{"compound": "BeZnCd4S6", "space_group": "Cm", "method": "rSCAN", "remark": "doubtful: it includes the strain energy of another functional's geometry", "energy of mixing from BeCd2S3 and ZnCd2S3 in the Cmc21 structure [meV/atom]": 3.706}
{"compound": "TaV2C2", "space_group": "R-3m", "method": "SevenNet-0 (machine-learned potential)", "bulk modulus [GPa]": 230}
{"compound": "Sb3GaS4Te2", "space_group": "Cm", "system": "on the lattice of In3GaS4Te2", "method": "PBEsol", "density of states within about 0.2 eV of the Fermi level [states/eV per atom]": 0.161}
{"compound": "Mg2AgGaTe4", "space_group": "I-42m", "system": "+1.5% uniaxial strain along [001]", "method": "HSE06", "volume [Å³/atom]": 32.5}